| Compound | Symmetry | System | Method | Remark | Isotropic ¹²¹Sb hyperfine coupling constant [MHz] | Axial component (A∥ − A_iso)/2 of the antimony-121 hyperfine tensor [MHz] |
|---|---|---|---|---|---|---|
| rutile SnO2 | P42/mnm | Al on Sn's site next to Sb on Sn's site, charge +1, spin 1/2, about C1 symmetry, nucleus: Sb with 6 O at 1.99 to 2.02 Å, part of the defect, 4.14 Å from the atom with the most spin | HSE06 | the isotropic part lacks core polarization | -4.96 | 0.25 |